crystal; system; functional; remark; result
interfacial Si dangling bond with two Si and one Ge neighbours at SiO2 on Si0.75Ge0.25(110) coherently strained to Si; 0.9 Å from interface 2 on the Si0.75Ge0.25 side; TASK; "one site in one model; the same calculation in HSE06 failed its lab check on Si and SiC"; 0/-1 trap level above the Si0.75Ge0.25 valence band edge 0.78 eV
a Si vacancy with added 2 H near the interface of HfO2/SiO2 on Si0.75Ge0.25(001) strained to Si; 3.1 Å into the Si0.75Ge0.25 from interface 1, the upper (001) face of Si0.75Ge0.25 against SiO2; TASK; "one site in one model; one charge is only metastable; the same calculation in HSE06 missed its lab check"; -1/-2 trap level above the Si0.75Ge0.25 valence band edge 1.26 eV